Calculated properties

Within PBEsol, monoclinic Zn3NiPt (C2/c) is found to have a volume of 13 Å^3/atom.